Simulation summary

We ran BLYP on a neutral Mg vacancy in Mg2CdZn2O5 in C2 (30-atom cell) and found that its theoretical largest spacing between adjacent energy levels near the Fermi level is 1.513 eV and its theoretical energy of the lowest unoccupied state relative to the highest occupied state is 0.000 eV.
When Ga substituting for B in IrNi2InB in P2/m (1 in 6) is calculated with optB88-vdW, the average DOS within approximately ±0.4 eV of the Fermi level is 0.526 states/eV per atom.
We ran r2SCAN+SOC on Au5 Hf1 (100) in C2/m (17.6 Å thick) (remark: doubtful: it includes the strain energy of another functional's geometry) and found that its surface energy γ is 1.17 J/m².
We ran HISS on the (001) surface of TaPt2 in Pnma (17.0 Å film) and found that its theoretical Eg is 0.00 eV.